First-principles data

When a Vac(Si)-H(i) pair in zinc-blende Si0.5Ge0.5 (alloy with ordered site occupancies, energetically preferred defect structure taken separately for each charge) is calculated with DD-r2SCAN (remark: not checked against measurements), the relaxation volume (charge +1, Fermi level at the valence band top) is -2.4 Å³, the relaxation volume (charge +1, Fermi level at the conduction band bottom) is -5.0 Å³, the slope of the formation energy with tensile biaxial strain in the (001) plane (charge +1, Fermi level at the valence band top) is 17 meV/%, the slope of the formation energy with tensile strain under uniaxial stress along [110] (charge +1, Fermi level at the valence band top, minimum over orientations) is -40 meV/% and the slope of the formation energy with tensile strain under uniaxial stress along [110] (charge +1, Fermi level at the valence band top, maximum over orientations) is 56 meV/%.

We ran RPBE on the point defect Be(Mo) in body-centered cubic molybdenum (remark: the same calculation in PBEsol missed its lab check) and found that its relaxation volume is -5.1 Å³, its slope of the formation energy with tensile biaxial strain in the (110) plane is 87 meV/% and its slope of the formation energy with tensile strain under uniaxial stress along [100] is 39 meV/%.

We ran r2SCAN on a vanadium atom occupying a Ti lattice site in titanium disilicide (TiSi2) (Fddd) (a < b < c) and found that its relaxation volume (192-site supercell) is -4.9 Å³, its distance from the defect atom to the nearest Si atom is 2.51 Å and its Bader charge of the V defect atom is 0.90 e.

When interstitial H in HfO2 (Pca21) (in its lowest form at each charge) is calculated with r2SCAN (remark: not checked against measurements), the relaxation volume (charge -1, Fermi level at the valence band top) is 3.4 Å³, the relaxation volume (charge -1, Fermi level at the conduction band bottom) is 1.6 Å³, the slope of the formation energy with tensile biaxial strain in the (001) plane (charge -1, Fermi level at the valence band top) is -28 meV/% and the slope of the formation energy with tensile strain under uniaxial stress along [100] (charge -1, Fermi level at the valence band top) is 35 meV/%.

When the point defect Zn(i) in alpha-aluminum oxide (R-3c) (lowest-energy structure on the migration pathway) is calculated with HSE06 (remark: a rival form or path lies close; not checked against measurements), the relaxation volume (charge +2, Fermi level at the valence band top) is 12.7 Å³ and the relaxation volume (charge +2, Fermi level at the conduction band bottom) is 29.1 Å³.

We ran r2SCAN on the point defect Hf(Ti) in hexagonal close-packed titanium (remark: the same calculation in PBEsol missed its lab check) and found that its relaxation volume is 5.2 Å³, its slope of the formation energy with tensile biaxial strain in the (001) plane is -51 meV/% and its slope of the formation energy with tensile strain under uniaxial stress along [100] is -16 meV/%.

When the point defect W(i) in zinc-blende gallium arsenide (F-43m) (lowest-energy configuration for each charge state) is calculated with HSE06, the relaxation volume (charge +1, Fermi level at the valence band top) is 8.4 Å³, the relaxation volume (charge +1, Fermi level at the conduction band bottom) is 27.2 Å³, the slope of the formation energy with tensile biaxial strain in the (001) plane (charge +1, Fermi level at the valence band top) is -44 meV/%, the slope of the formation energy with tensile strain under uniaxial stress along [110] (charge +1, Fermi level at the valence band top, minimum over orientations) is -30 meV/% and the slope of the formation energy with tensile strain under uniaxial stress along [110] (charge +1, Fermi level at the valence band top, maximum over orientations) is -13 meV/%.

We ran HSE06 on a Sn(Ga)-Zn(Ga) pair in IGZO (InGaZnO4) (P2/m) (cations ordered, energetically most favourable configuration at each charge) (remark: not checked against measurements) and found that its relaxation volume (charge 0) is 10.3 Å³, its slope of the formation energy with tensile biaxial strain in the (001) plane (charge 0) is -71 meV/% and its slope of the formation energy with tensile strain under uniaxial stress along [100] (charge 0) is -12 meV/%.

When the point defect Hf(i) in wurtzite zinc oxide (P63mc) (lowest-energy structure on the migration pathway) is calculated with HSE06 (remark: not checked against measurements), the relaxation volume (charge +4, Fermi level at the valence band top) is 30.4 Å³ and the relaxation volume (charge +4, Fermi level at the conduction band bottom) is 40.7 Å³.

When the point defect Fe(Ag) in silver (Ag) (Fm-3m) is calculated with r2SCAN, the relaxation volume (216-site supercell) is -3.5 Å³, the distance from the defect atom to the nearest Ag atom is 2.87 Å, the Bader charge of the Fe defect atom is 0.51 e and the local magnetic moment of the Fe defect atom along the cell's is 3.16 μB.

We ran r2SCAN on an Al(C)-O(C) pair in cubic diamond (carbon) (lowest-energy configuration for each charge state) and found that its relaxation volume (charge +1, Fermi level at the valence band top) is 11.0 Å³, its relaxation volume (charge +1, Fermi level at the conduction band bottom) is 11.8 Å³, its slope of the formation energy with tensile biaxial strain in the (001) plane (charge +1, Fermi level at the valence band top) is -551 meV/%, its slope of the formation energy with tensile strain under uniaxial stress along [110] (charge +1, Fermi level at the valence band top, minimum over orientations) is -314 meV/% and its slope of the formation energy with tensile strain under uniaxial stress along [110] (charge +1, Fermi level at the valence band top, maximum over orientations) is -230 meV/%.

When a Vac(O)-Vac(Zr) pair in monoclinic zirconium dioxide (lowest-energy configuration for each charge state) is calculated with DD-r2SCAN (remark: not checked against measurements), the relaxation volume (charge -3, Fermi level at the valence band top) is 9.3 Å³ and the relaxation volume (charge -3, Fermi level at the conduction band bottom) is 8.4 Å³.

We ran RPBE on Ti on Ni's site in B2 NiAl (Pm-3m) (remark: not checked against measurements) and found that its relaxation volume is 9.8 Å³, its local moment on the solute is 0.0 μB, its change in the total moment from the defect is 0.0 μB, its slope of the formation energy with tensile biaxial strain in the (001) plane is -63 meV/% and its slope of the formation energy with tensile strain under uniaxial stress along [100] is -19 meV/%.

We ran r2SCAN on the point defect H(i) in molybdenum monocarbide (MoC) (P-6m2) (most stable position, H coordination: 3 Mo + 6 C) (remark: rough, from a coarse k-mesh) and found that its relaxation volume is 2.1 Å³.

We ran r2SCAN on the point defect C(Si) in dizirconium silicide (Zr2Si) (I4/mcm) and found that its relaxation volume (192-site supercell) is -10.9 Å³, its distance from the defect atom to the nearest Si atom is 2.19 Å and its displacement of the C defect atom from the center of its site is 0.44 Å.

We ran HSE06 on an Al(Sn)-Vac(O) pair in rutile tin dioxide (lowest-energy configuration for each charge state) (remark: not checked against measurements) and found that its relaxation volume (charge +1, Fermi level at the valence band top) is -6.3 Å³, its relaxation volume (charge +1, Fermi level at the conduction band bottom) is 2.5 Å³, its slope of the formation energy with tensile biaxial strain in the (001) plane (charge +1, Fermi level at the valence band top) is 100 meV/% and its slope of the formation energy with tensile strain under uniaxial stress along [100] (charge +1, Fermi level at the valence band top) is 21 meV/%.